Computed values

orthorhombic K [Cmcm] by DFT (r2SCAN) -> formation energy per atom 0.00 eV per atom
Sm2HfS5 [Pnma] by hybrid DFT (HSE06) (remark: 4f levels left out) -> theoretical minimum vertical gap between the valence and conduction bands 1.86 eV, theoretical SOC-corrected band gap 1.82 eV, theoretical direct gap Eg,dir with spin-orbit coupling included 1.82 eV